| Crystal | Space group | Method | Formation energy [eV per atom] |
|---|---|---|---|
| MgZnO2 | #156 | MACE-MPA-0 (machine-learned potential) | -2.17 |
| BaCuVF7 | #5 | PBE+U | -3.12 |